Calculated properties

* In2B2N3As [Imm2]: HLE16 (remark: doubtful: the gap is so narrow that the bands may be inverted) harmonic mean of the directional hole effective masses 0.219 mₑ